PBE+D3(BJ) run on SnGeGaSb₃Te₈ [Pm, monoclinic] finished: enthalpy of formation = -0.08 eV/atom
PET-OMat-S+D3(BJ) (machine-learned potential) run on ordered Sn₀.₅Si₀.₅O₂ [Cmmm, orthorhombic] (remark: without LO-TO splitting) finished: highest-frequency Γ mode without LO–TO splitting = 816 cm^-1
LAK run on ZrTiH2 [Pmmm], +1% biaxial strain in the (010) plane finished: D(E) averaged from about 0.2 eV below to about 0.2 eV above E_F = 0.449 states/eV per atom, ⟨v_F⟩ = 3.277 10⁵ m/s
DFT (PBEsol) run on BiVO4 [Cmmm] finished: ρ_calc = 7.071 g cm⁻³, average nearest-neighbour interatomic distance = 1.942 Å, lattice constant a = 6.979 Å, unit-cell parameter b = 7.037 Å, c-axis length = 3.098 Å, Bi-site bond length averaged over the 6 nearest neighbours = 2.292 Å [expt.: BiVO4 (pucherite, Pbcn): density = 6.63 g/cm³ (calculated from unit cell, X-ray)]
PET-OMat-S (machine-learned potential) run on ilmenite-type MnSnO₃, ε = +1.5% along [11̄00], all other strain components zero finished: strain energy per atom = 2.159 meV/atom, σ_uniaxial (tensile > 0) = 3.648 GPa
DFT (PBEsol) run on ordered Mg₀.₅Cd₀.₅Sn₀.₅Ge₀.₅O₃ [R3, rhombohedral], ε = +2% along [11̄00], all other strain components zero finished: average nearest-neighbour interatomic distance = 1.982 Å, shortest bond length from Cd to its first coordination sphere = 2.178 Å, distance from Cd to its farthest first-shell neighbor = 2.193 Å
DFT (LDA) run on PbSiAs₂ [R3m, rhombohedral] (remark: without LO-TO splitting) finished: highest-frequency Γ mode without LO–TO splitting = 441 cm^-1
DFT (PBEsol) run on Cd₃SSe₂ [P3m1, trigonal] finished: average volume per atom = 27.1 A^3/atom
DFT (r2SCAN) run on B2 HfCo [Pm-3m] finished: ⟨v_F⟩ = 5.667 10⁵ m/s, maximum spin magnetic moment on a single atom = 1.396 μB
DFT (r2SCAN) run on tungsten vanadium oxide WVO₄ [P2₁/c, monoclinic], FM state finished: magnetic moment per atom = 0.48 Bohr magnetons per atom
DFT (PBE) run on lead zirconium hafnium oxide Pb₃ZrHf₂O₉ [P3̄m1, trigonal] (remark: without LO-TO splitting) finished: highest-frequency Γ mode without LO–TO splitting = 804 cm^-1
DFT (PBEsol) run on TaSbO₅ [Pm, monoclinic], biaxially strained by -4.5% in the (001) plane (remark: doubtful; without LO-TO splitting) finished: highest-frequency Γ mode without LO–TO splitting = 959 cm^-1
PBE+U run on manganese vanadium fluoride MnVF₅ [C2/c, monoclinic] finished: maximum spin magnetic moment on a single atom = 4.690 μB
r2SCAN+rVV10 run on GeZrO₃ [I4/m, tetragonal] finished: calculated energy band gap = 2.11 eV
PBE+U run on V₄Fe₂O₉F₃ [P1, triclinic] finished: lattice constant a = 5.589 Å, unit-cell parameter b = 5.594 Å, c-axis length = 7.027 Å
DFT (PBEsol) run on ordered Ga₀.₅Al₀.₅P₀.₈₇₅As₀.₁₂₅ [P3m1, trigonal] finished: lattice constant a = 3.866 Å, c-axis length = 25.44 Å, ρ_calc = 3.421 g cm⁻³, average nearest-neighbour interatomic distance = 2.368 Å, shortest bond length from P to its first coordination sphere = 2.358 Å, distance from P to its farthest first-shell neighbor = 2.378 Å
rigid-ion Morse (force field) run on ordered Mg₀.₅Zn₀.₅O [Pmn2₁, orthorhombic], ε_[001] = +3%, uniaxial finished: average volume per atom = 12.0 A^3/atom
PET-OMat-S (machine-learned potential) run on niobium germanide Nb₂Ge [P3̄m1, trigonal] finished: elastic stiffness constant C44 = 46.25 GPa, VRH Poisson's ratio = 0.408, longitudinal wave velocity of the polycrystalline aggregate = 4.970 km s⁻¹, polycrystalline transverse sound velocity = 1.961 km s⁻¹, Debye characteristic temperature from elastic data = 250.2 K
PET-OMAD-S (machine-learned potential) run on ruthenium iridium nickel silicide Ru₂IrNiSi₈ [R3m, rhombohedral], pressure: 5 GPa finished: average volume per atom = 14.0 A^3/atom
DFT (PBEsol) run on ordered Sn₀.₅Ge₀.₅O₂ [I4₁md, tetragonal], biaxially strained by -1.5% in the (001) plane finished: out-of-plane strain normal to (001) = 1.025 %
PET-OMat-S (machine-learned potential) run on SnSi5C6 [P3m1], +2.25% biaxial strain in the (0001) plane finished: strain energy per atom = 16.06 meV/atom, average in-plane stress (tensile positive) = 9.608 GPa
DFT (PBE) run on Ti₃HfCN₃ [R3m, rhombohedral] finished: lattice constant a = 3.086 Å, c-axis length = 30.04 Å, ρ_calc = 7.562 g cm⁻³, average nearest-neighbour interatomic distance = 2.161 Å, shortest bond length from C to its first coordination sphere = 2.155 Å, distance from C to its farthest first-shell neighbor = 2.237 Å
PET-OMAD-S (machine-learned potential) run on ordered IrNiSi₀.₅Ge₁.₅ [Pm, monoclinic], biaxially strained by +2% in the (001) plane finished: average volume per atom = 14.1 A^3/atom
DFT (PBE) run on lead bromide PbBr₂ [P4₂/mnm, tetragonal] finished: static dielectric constant ε_0 = 23.7 [expt.: PbBr2 (C23, Pnma): static permittivity = 30 (at 0.5 to 1 MHz)]
DFT (PBEsol) run on tantalum titanium ruthenium silicide TaTi₂RuSi₄ [Pmmm, orthorhombic] finished: enthalpy of formation = -0.47 eV/atom
MACE-MPA-0 (machine-learned potential) run on CdGeAs₄P₂ [P6̄m2, hexagonal] (remark: without LO-TO splitting) finished: highest-frequency Γ mode without LO–TO splitting = 234 cm^-1
r2SCAN+D3(BJ) run on α-BeCl₂, (100)-plane biaxial strain: +2%, cell clamped out of plane finished: directionally averaged hole effective mass (harmonic mean) = 2.954 mₑ, strain energy per atom = 2.658 meV/atom, average in-plane stress (tensile positive) = 0.940 GPa
DFT (PBEsol) run on Ni2GeSi [Pmc21] finished: lattice constant a = 3.420 Å, unit-cell parameter b = 5.631 Å, c-axis length = 5.180 Å, ρ_calc = 7.260 g cm⁻³, average nearest-neighbour interatomic distance = 2.292 Å, shortest bond length from Ge to its first coordination sphere = 2.316 Å
rev-vdW-DF2 run on Nb₃ReS₄Se₄ [P3m1, trigonal], biaxially strained by -2% in the (0001) plane finished: D(E) averaged from about 0.4 eV below to about 0.4 eV above E_F = 0.689 states/eV per atom
WC run on thenardite (Na₂SO₄) [Fddd, orthorhombic], ε_[100] = +2%, uniaxial finished: calculated energy band gap = 5.40 eV
DFT (PBE) run on lithium tantalum osmium oxide Li₂TaOsO₆ [R3, rhombohedral], biaxially strained by -1.2% in the (0001) plane finished: lattice constant a = 5.108 Å, c-axis length = 13.86 Å, ρ_calc = 7.651 g cm⁻³, average nearest-neighbour interatomic distance = 1.965 Å, shortest bond length from Li to its first coordination sphere = 1.991 Å, distance from Li to its farthest first-shell neighbor = 1.993 Å
DFT (PBEsol) run on rock salt YBi finished: D(E) averaged from about 0.2 eV below to about 0.2 eV above E_F = 0.153 states/eV per atom, ⟨v_F⟩ = 7.469 10⁵ m/s, arithmetic mean of the Voigt and Reuss shear moduli = 32.56 GPa, Young's modulus (Voigt–Reuss–Hill average) = 82.63 GPa, elastic stiffness constant C11 = 146.6 GPa, elastic stiffness constant C12 = 16.20 GPa